Calculated properties

ωB97M-V//r²SCAN+rVV10 gives the reaction O-H* + Hf(OtBu)4 → O-Hf(OtBu)3* + tBuOH (Hf(OtBu)4 = tetrakis(tert-butoxo)hafnium) at a full inhibitor layer of butylphosphonic acid (bound by BuPO3H2 + OH* → PC4H10O3* + H2O; 3.4 per nm²), less one molecule per cell, on amorphous SiO2 with 4.1 OH per nm² (1.45 nm² cell) (remark: not checked against measurements; from a constrained structure, not a true saddle; one patch of a glass that a learned potential made; the slab has a lower form) a transition-state energy (relative to the separated reactants) of 0.21 eV and an activation barrier (from the adsorbed state) of 1.76 eV.